In substituting for Pt (next to 6 Se) in a sheet of Pt2SSe3 (1 in 12) was studied in DFT (PBEsol), where its energy of substitution equals 0.66 eV.

In_Mg in ZnPd8Mg2 (space group Cmmm) (1 in 6) was studied in DFT (r2SCAN), where its energy of substitution equals -0.01 eV.